r2SCAN+rVV10 run on Ni2Fe3, film with its surfaces parallel to the (001) planes, ~13 Å thick ({100} of the parent tetragonal lattice) finished: work function φ = 4.4 eV
PBE+U run on trigonal MnLi2O2(0001) slab (P-3m1), 5.2 Å thick (remark: doubtful: it includes the strain energy of another functional's geometry) finished: surface energy = 0.4 J/m^2
rev-vdW-DF2 run on orthorhombic Hf4CN3 (Cmmm), neutral nitrogen monovacancy (site 1 of 2), 32 atoms per supercell finished: average DOS within approximately ±0.4 eV of the Fermi level = 0.260 states/eV per atom
r2SCAN run on hexagonal TiO2 (P6_222) finished: computed smallest valence-to-conduction band gap at the same k-point = 3.988 eV; vs observed: TiO2 (anatase, I41/amd): smallest direct gap = 3.5 eV
vdW-DF2 run on orthorhombic HfGeO4 (Cmmm) finished: CBM effective mass = 0.34 m_0
PBE run on orthorhombic Be3Cd2Mg3S8 (Cmm2) finished: computed E_gap = 2.9 eV
r2SCAN run on FeB-type HfSi(100) slab (Pnma), 10.3 Å thick finished: work function φ = 2.7 eV
PBE run on cubic Zn3MgSe4 (P-43m) finished: CBM effective mass = 0.12 m_0
PBE run on rhombohedral Al4AgNi2Ru (R-3m), neutral nickel monovacancy, 32 atoms per supercell finished: average outward relaxation of the first-neighbor shell around the defect = -0.007 Å, largest host-atom relaxation distance = 0.160 Å
PBEsol run on NiAs-type MoN (P63/mmc) finished: lattice parameter a = 2.892 Å, cell length c = 5.433 Å, D_calc = 9.283 g cm⁻³, average nearest-neighbor distance = 2.152 Å, shortest interatomic distance = 2.152 Å; vs observed: MoN (hexagonal): density = 9.18 g/cm³ (theoretical density)
PBE run on trigonal GaInNAs(11-20) slab (P3m1), 5.6 Å thick finished: valence band maximum below the vacuum level = 5.1 eV
MACE-MPA-0+D3(BJ) (machine-learned potential) run on InAlO3 (R32), Ge substituting for In, 1 in 8 finished: substitution energy E_sub = 0.3 eV
HSE06@PBE run on KMgAs (P4/nmm), (100) surface, 9.2 Å film finished: computed smallest valence-to-conduction band gap at the same k-point = 1.536 eV
PBE run on fcc Ag finished: average DOS within approximately ±0.2 eV of the Fermi level = 0.275 states/eV per atom, avg. Fermi velocity vF = 13.90 10⁵ m/s
PET-OMat-S (machine-learned potential) run on cubic Mn(110) slab (Fm-3m), 8.7 Å thick finished: surface energy = 2.8 J/m^2
PBEsol run on TiNbCuAl5 (P4/mmm), neutral Nb-on-Ti antisite, 32-atom cell finished: average DOS within approximately ±0.4 eV of the Fermi level = 0.669 states/eV per atom
SevenNet-l3i5 (machine-learned potential) run on Ge3As4 (P31c), O substituting for As (site 2 of 4), 1 in 16 finished: substitution energy E_sub = -1.5 eV
PBEsol run on rhombohedral CrCuS2(11-20) slab (R3m), 3.5 Å thick finished: surface energy = 0.6 J/m^2
LDA run on orthorhombic FeOCl (Pmmn), 2D form, N = 2 layers finished: total magnetic moment per atom = 1.3 μB per atom
PBEsol run on CuBS2 (I-42d), Si substituting for B, 1 in 8 finished: substitution energy E_sub = 1.7 eV
mBJ run on monoclinic Hf2GeSi3N8 (Pm) (remark: doubtful) finished: directional harmonic mean hole mass ⟨1/mh*⟩⁻¹ = 1.797 m_0
WC run on hcp Ru(0001) slab (P6_3/mmc), 8.6 Å thick (remark: doubtful: it includes the strain energy of another functional's geometry) finished: surface energy = 3.0 J/m^2
LDA run on Mo3SeS2Te3, 2D form (remark: doubtful) finished: valence band maximum below the vacuum level = 4.9 eV
PBE+D3(BJ) run on HfTiBr6Cl2 (P2) finished: D_calc = 4.333 g cm⁻³, average nearest-neighbor distance = 2.452 Å, lattice parameter a = 6.239 Å, unit cell dimension b = 7.707 Å, cell length c = 6.410 Å, β angle of the conventional unit cell = 105.0 deg